At the LAK on r2SCAN geometries level, a Zn atom (neighbours O at 1.89, 1.93, 1.94 and 2.19 Å; nearest metal Ga at 2.77 Å; 2.83 Å from the defect) at an O vacancy (charge +2; the missing O was bonded to 1 In, 2 Ga and 1 Zn; nearest metals Ga at 2.1 Å, Ga at 2.2 Å, In at 2.5 Å, Zn at 2.8 Å and Ga at 3.7 Å) in low-density amorphous InGaZnO4 (5.53 g/cm³) (remark: such values missed their lab check; a learned potential made the glass) shows a quadrupole coupling C_Q of ⁶⁷Zn of 33.2 MHz and a field-gradient asymmetry η of 0.46.